DFT results

Al2PSb (R3m) by AM05 -> calculated lowest direct band-gap energy E_dir 0.440 eV
Sb4S5 (P21), at 1 GPa by HSE06+D3(BJ) -> calculated lowest direct band-gap energy E_dir 2.026 eV